1. ordered AgGaSe₀.₅Te₁.₅ (C2, no. 5): PET-OMAD-S (machine-learned potential) incompressibility 48 GPa
2. InGaAsBi (P-4m2, no. 115): PET-OMat-S (machine-learned potential) incompressibility 40 GPa
3. In3GaP3Sb (Cm): MACE-MPA-0 (machine-learned potential) incompressibility 57 GPa
4. Ca₂SnSe₄ (Pbam, no. 55): PBEsol incompressibility 50 GPa
5. ordered TiPtSn₀.₂₅Si₀.₇₅ (I-42m, no. 121): PBEsol incompressibility 171 GPa
6. In₃PAsSb (Cm, no. 8): r2SCAN incompressibility 55 GPa
7. Pb₂CdS₃ (P-3m1, no. 164): PET-OMat-S (machine-learned potential) incompressibility 57 GPa
8. MgNb₂Si₂ (P4/mbm, no. 127): PET-OMat-S (machine-learned potential) incompressibility 144 GPa
9. SrLaAg2Sn2 (P-3m1): HSE06 incompressibility 47 GPa
10. Y₃LiAl₂ (P4/mmm, no. 123): HSE06 incompressibility 48 GPa
11. SrCu₄Ag (F-43m, no. 216): PET-MAD-S 1.6 (machine-learned potential) incompressibility 73 GPa
12. TiRu₃ (P6₃/mmc, no. 194): PBEsol incompressibility 275 GPa
13. BaSrPd2Al4 (Amm2): PBEsol incompressibility 55 GPa
14. Zr2SiN (R-3m): LDA incompressibility 175 GPa
15. ordered PtSn₀.₂₅Si₀.₇₅S (P1, no. 1): PET-MAD-S 1.6 (machine-learned potential) incompressibility 141 GPa
16. ordered SrCaMgSbAs₀.₅P₀.₅ (Cm, no. 8): MACE-MPA-0 (machine-learned potential) incompressibility 38 GPa
17. Zr₃Ag₂PdAl₃ (P-62m, no. 189): SevenNet-l3i5 (machine-learned potential) incompressibility 116 GPa
18. WMoIrPt (Pmmm, no. 47): PBEsol incompressibility 336 GPa
19. VMo₃N₄ (P-6m2, no. 187): PBEsol incompressibility 375 GPa
20. Lu₂Ga (I4/mmm, no. 139): HSE06 incompressibility 60 GPa
21. ordered ZrTe₀.₇₅S₀.₂₅ (Pm, no. 6): HSE06 incompressibility 94 GPa
22. Eu₂CuZn (R3m, no. 160): rVV10 incompressibility 25 GPa
23. VRh₇ (Fm-3m, no. 225): HSE06 incompressibility 293 GPa
24. HfSn₃Zr₄N₂ (Fmmm, no. 69): PBEsol incompressibility 116 GPa